{"compound": "LiIrF6", "space_group": "#148", "method": "DFT-r2SCAN", "Pugh's ratio B/G": 1.24, "speed of longitudinal sound waves [km/s]": 2.89, "transverse elastic wave velocity vt [km/s]": 1.80, "average sound velocity [km/s]": 1.98, "Debye temperature [K]": 256, "κ_min [W/(m·K)]": 0.68}
{"compound": "AuV2O6", "space_group": "#15", "method": "r2SCAN+U", "hole effective mass mh* at 4° from the (100) normal [mₑ]": 0.54, "effective hole mass along a direction tilted 4° from the c axis [mₑ]": 4.3, "hole effective mass along [010] [mₑ]": 6.6}
{"compound": "C18H10CrO5", "space_group": "#2", "method": "r2SCAN+rVV10", "occupation n_2p per O atom": 4.4, "centre of gravity of the occupied O 2p states with respect to the top of the valence band [eV]": -5.38}
{"compound": "K4Tl3MnO8", "space_group": "#12", "method": "r2SCAN shifted to the HSE06 gap", "calculated offset of the absorption onset above the band gap [eV]": 0.73, "lowest photon energy with direct absorption coefficient α_dir ≥ 10 μm⁻¹ [eV]": 4.07, "direct absorption coefficient at 589 nm [per μm]": 0.0080, "ideal solar cell efficiency for a 0.5 μm thick absorber with direct absorption only [%]": 5.3}
{"compound": "Sr2MnAlS5", "space_group": "#1", "method": "DFT-r2SCAN", "elastic stiffness constant C44 [GPa]": 26.0, "elastic stiffness constant C55 [GPa]": 35.7, "elastic stiffness constant C66 [GPa]": 29.9, "elastic stiffness constant C14 [GPa]": 0.0, "elastic stiffness constant C15 [GPa]": 1.8, "elastic stiffness constant C16 [GPa]": 0.0}
{"compound": "Y3Mg3Pd2Al", "space_group": "P-62m", "method": "DFT-r2SCAN", "Re(ε) at 633 nm": -8.0, "imaginary dielectric function ε2(633 nm)": 20}
{"compound": "Tl4SeS2", "space_group": "#63", "method": "r2SCAN+rVV10", "Tl–S nearest-neighbor distance [Å]": 2.56, "Tl–Se nearest-neighbor distance [Å]": 2.71}
{"compound": "ErPtSn", "space_group": "P-62m", "method": "DFT-r2SCAN", "bulk elastic modulus [GPa]": 124}